Calculated properties

Task: estimate the r2SCAN+SOC result for monoclinic Ca1 F5 Fe1 in P21/c.
Answer: orbital moment μ_L of Fe for spins parallel to [1 0 0.17] 0.011 Bohr magnetons and orbital magnetic moment of iron with spins along the b axis 0.011 Bohr magnetons

Task: estimate the r2SCAN result for β-Cu2V2O7 in C2/c.
Answer: rms displacement of Cu along the a axis at 298 K 0.111 Å, rms vibrational amplitude of Cu in the b direction at 298 K 0.076 Å, rms displacement of Cu along c at 298 K 0.075 Å, rms displacement of V along the a axis at 298 K 0.095 Å, rms vibrational amplitude of V in the b direction at 298 K 0.080 Å and rms displacement of V along c at 298 K 0.070 Å

Task: estimate the r2SCAN+rVV10 with HSE06 band edges result for CaMg2As2(10-11) on a Bi2O2Te(103) substrate.
Answer: ΔE_c (CaMg2As2 relative to Bi2O2Te) 1.92 eV

Task: estimate the HSE06 result for a Cr atom occupying an Al site (Cr(Al)) in non-crystalline aluminum-oxygen (40 at.% Al and 60 at.% O) (remark: this method failed its lab check; a learned potential made the glass).
Answer: std. dev. of the +2/+1 charge transition level (above VBM, over sites) 0.18 eV, std. dev. of the +1/0 charge transition level (above VBM, over sites) 0.44 eV and std. dev. of the 0/-1 charge transition level (above VBM, over sites) 0.59 eV

Task: estimate the r2SCAN result for orthorhombic Cr4 Mo3 V1 in Pmmm.
Answer: average on-site plus induced spin moment μ_s per V 0.85 Bohr magnetons

Task: estimate the r2SCAN result for orthorhombic Au1 Ga1 Sc1 in Pnma.
Answer: Au NQCC (absolute value) 258 MHz and max. NQR freq. (Au) 129 MHz

Q: What does r2SCAN give for the 193Ir nuclear gamma resonance (NGR) spectrum of hexagonal Ga3 Ir1 La8 in P63mc?
A: The electric quadrupole splitting at the iridium nucleus is 3.67 mm/s, the V_zz at the Ir nucleus is 23.8 ×10²¹ V/m² and the asymmetry parameter of the electric field gradient at Ir is 0.00.

Q: What does HSE06 give for the F–F complex (F(O)–F(O)) in zircon (ZrSiO4) (remark: F_O–F_O(0) is lower with its parts further apart; the host may rearrange around F_O–F_O(0))?
A: The total magnetisation (charge state 0) is 0 Bohr magnetons.

Task: estimate the revTPSS result for body-centered cubic Rb.
Answer: C33 3.0 GPa, C44 2.1 GPa and C66 2.1 GPa
Experimentally, it has a C44 of 1.7 GPa (bcc, 298 K).

Task: estimate the r2SCAN+rVV10 shifted to the HSE06 gap result for hexagonal Te2 W1 in P-6m2.
Answer: direct absorption edge (α = 10 μm⁻¹) 2.10 eV and 589 nm absorption coefficient due to k-conserving transitions 10 per μm

Q: What does r2SCAN give for orthorhombic Al5 Ca1 Cu1 Pt1 in Imm2?
A: The V_zz at the Pt nucleus is 2.28 ×10²¹ V/m² and the asymmetry parameter of the electric field gradient at Pt is 0.76.

Task: estimate the r2SCAN+rVV10 result for the Pd4S(110)/Si2N2O(100) interface.
Answer: interface dipole potential step ΔV -0.83 eV

Task: estimate the GW (G0W0 from r2SCAN) result for CuZn2AlS4 in I-42m.
Answer: calculated energy band gap 3.3 eV

Q: What does r2SCAN+U give for tetragonal Cu1 F6 K2 Zn1 in P4/mbm?
A: The d_NN(Cu–F) is 1.88 Å, the d_NN(Zn–F) is 2.01 Å and the d_NN(K–F) is 2.84 Å.

Q: What does HSE06 give for a B-site vacancy (V(B)) in orthorhombic B2 C2 Mg1 in Cmce (8f lattice site located at 0, 0.09, 0.22) (remark: further charges may be stable)?
A: The trap level E_t − E_v (2-/3-) is 1.68 eV and the trap depth E_c − E_t (2-/3-) is 0.22 eV.

Task: estimate the r2SCAN result for the 193Ir nuclear gamma resonance (NGR) spectrum of tetragonal Al2 Fe2 Hf1 Ir2 Zr1 in P-4m2.
Answer: electric quadrupole splitting at the iridium nucleus -0.15 mm/s, V_zz at the Ir nucleus -0.85 ×10²¹ V/m² and asymmetry parameter of the electric field gradient at Ir 0.81

Task: estimate the r2SCAN with HSE06 band edges result for Mg on Pt's site in MgPd2PtO6 in Cmmm (in equilibrium with the phases into which the crystal would decompose).
Answer: defect formation energy at mid-gap 0.85 eV

Q: What does r2SCAN with HSE06 band edges give for a vanadium atom occupying a Hf lattice site in monoclinic Ba2 Hf3 O8 in C2/m (4h site at (0, 0.26, 0.5), under the most favorable growth conditions for the defect)?
A: The formation energy in the +1 charge state with the Fermi level at the valence band maximum is -2.48 eV, the formation energy in the 0 charge state with the Fermi level at the valence band maximum is 0.38 eV, the formation energy in the -1 charge state with the Fermi level at the valence band maximum is 4.09 eV and the formation energy in the -2 charge state with the Fermi level at the valence band maximum is 8.67 eV.

Task: estimate the r2SCAN result for Ga2AsP(001) with a TaN overlayer.
Answer: energy per unit interface area 0.44 J/m²

Task: estimate the r2SCAN result for tetragonal Au1 Rh1 Zr1 in I4mm.
Answer: V_zz at the Au nucleus -23.8 ×10²¹ V/m², asymmetry parameter of the electric field gradient at Au 0.00, Au NQCC (absolute value) 315 MHz and max. NQR freq. (Au) 157 MHz

Task: estimate the r2SCAN result for orthorhombic Au2 Ba1 In1 in Pnma.
Answer: Au NQCC (absolute value) 376 MHz and max. NQR freq. (Au) 215 MHz

Task: estimate the r2SCAN+rVV10 result for Fd-3m Ge(110) on P-4m2 Ga2AsP(112) [zincblende (110)], fit 2.
Answer: interfacial dipole shift 0.06 eV

Task: estimate the r2SCAN+rVV10 shifted to the HSE06 gap result for Cu2Sn2Cl7 in C2/m.
Answer: calculated E_onset − E_g 0.17 eV

Q: What does r2SCAN give for the 193Ir nuclear gamma resonance (NGR) spectrum of orthorhombic Ca3 Cu2 Ir1 in Pnma?
A: The electric quadrupole splitting at the iridium nucleus is 1.78 mm/s, the V_zz at the Ir nucleus is 11.4 ×10²¹ V/m² and the asymmetry parameter of the electric field gradient at Ir is 0.26.